First-principles data

compound  case  theory  remark  result
silicon-doped c-BN (F-43m) (Si on 3.12% of N sites, 2.7×10²¹ Si atoms per cm³)  neutral dopants in a periodic supercell, lattice constants fixed at the undoped r2SCAN values, 3m site symmetry, without SOC  LAK on r2SCAN geometries  not checked against measurements; another form is close in energy, and other methods may prefer it  calculated mean energy of the lowest minority-spin Si p level in the gap (above the valence band edge) 1.93 eV; calculated bottom of the lowest minority-spin Si p level in the gap (above the valence band edge) 1.70 eV; calculated top of the lowest minority-spin Si p level in the gap (above the valence band edge) 2.17 eV; filling of the lowest minority-spin Si p level in the gap 100 %; share on Si of the lowest minority-spin Si p level in the gap 27 %
O3 adsorbed on Ir(111) precovered with 1.9 hfac per nm²  1.61 nm² cell, hfac: hexafluoroacetylacetonate  rev-vdW-DF2  this method missed its lab check on clean surfaces; the layer rearranges into a higher form than its reference, and a lower one may exist; an adsorbed state may be short-lived; it may split as it lands; the clean surface was searched harder than the layer; the clean surface's cell may differ in width  adsorption energy penalty vs. the clean surface (positive = weaker binding) 0.17 eV